Calculated properties

Formula; Symmetry; System; Theory; Remark; Result
BaSbAsO6; P312; -; GW (G0W0@r²SCAN); -; calculated Eg (direct) 5.798 eV
MnPd₈; I4/mmm; (110)-plane biaxial strain: -1.5%; PET-OMat-S (machine-learned potential); -; "energy difference ΔE with respect to the unstrained lattice 2.869 meV atom⁻¹; average of the two in-plane principal stresses (tension taken as positive) -2.127 GPa"
HgZn6S7; R3m; -; PET-OMat-S (machine-learned potential); -; heat of formation -0.70 eV/atom
CuIn₄GaO₈; F4̄3m; -; BEEF-vdW; doubtful: it includes the strain energy of another functional's geometry; heat of formation -1.40 eV/atom
HfZr₄In; Cmmm; -; DFT-HSE06; -; V/N 22.7 Å³/atom
CuHg₂InSe₄; Cm; -; PET-OMAD-S (machine-learned potential); -; lowest optical phonon frequency at Γ (imaginary shown as negative) 17.22 1/cm
CaAu₂GeS₂Se₂; C2; (100)-plane biaxial strain: -1.2%; HSE06+D3; -; "longest Au bond length in the first coordination shell 2.429 Å; εzz (z normal to the (100) plane) 1.641 %"
Tl₂PBi; I4̄2d; +4.5% shear deformation between [001] and [110]; rMS-RPBEl; -; DOS within ~0.2 eV of EF 0.124 states/eV per atom
CrCuAl; I4mm; -; DFT-PBEsol; "not the ground state; doubtful"; elastic stiffness coefficient c44 115.3 GPa
hexagonal PtSn; -; +1.2% shear deformation between [112̄0] and [11̄00]; DFT-r2SCAN; -; "avg. NN distance rNN 2.748 Å; d_min(Sn–first shell) 2.755 Å; longest Sn bond length in the first coordination shell 2.757 Å"
Ta₄Co₅; I4/mmm; -; DFT-PBEsol; -; calculated band gap Eg 0.00 eV
LaZr2Pb; Cmcm; -; DFT-r2SCAN; -; bulk modulus B0 66 GPa
Ru; -; (0001)-plane biaxial strain: -0.8%; DFT-HSE06; -; "DOS within ~0.2 eV of EF 0.571 states/eV per atom; mean Fermi velocity ⟨vF⟩ 9.443 10⁵ m/s; energy difference ΔE with respect to the unstrained lattice 5.078 meV atom⁻¹; average of the two in-plane principal stresses (tension taken as positive) -6.870 GPa"
C₂N₂O₆Se₂; C2/c; -; r²SCAN+D3(BJ)-ATM; -; heat of formation -0.18 eV/atom
Y3SbO6; R-3; -; DFT-r2SCAN; -; V/N 15.2 Å³/atom
Pd₂Bi; Cmc2₁; at the lattice parameters of Pd₂Sb; DFT-r2SCAN; -; bulk modulus B0 173 GPa
Pt₅CoAl₄; P4/mmm; -; DFT-r2SCAN; -; V/N 14.2 Å³/atom
Mn₃B₄; Immm; (100)-plane biaxial strain: -1.6%; DFT-PBEsol; -; net spin moment 0.61 μ_B/atom
ordered In₀.₅Ga₀.₅P₀.₇₅Sb₀.₂₅; Cm; (010)-plane biaxial strain: -1.5%; GFN1-xTB (tight binding); -; V/N 24.8 Å³/atom
ordered PbHgS₀.₅Te₁.₅; P3m1; -; DFT-HSE06; -; "calculated Eg (direct) 0.593 eV; harmonic mean of the directional hole effective masses 0.461 m_0"
BaAgCrTe₃; P2₁/m; (010)-layered antiferromagnetic order; DFT-r2SCAN; -; V/N 29.5 Å³/atom
ordered CaAl₀.₅Ga₀.₅N; Ima2; -; PET-MAD-S 1.6 (machine-learned potential); -; bulk modulus B0 81 GPa
C11H12FIN4O3; P1; -; r²SCAN+D3(BJ); -; harmonic mean of the directional hole effective masses 2.422 m_0
MnAu₂Sn; Fm3̄m; -; OFR2; -; net spin moment 1.06 μ_B/atom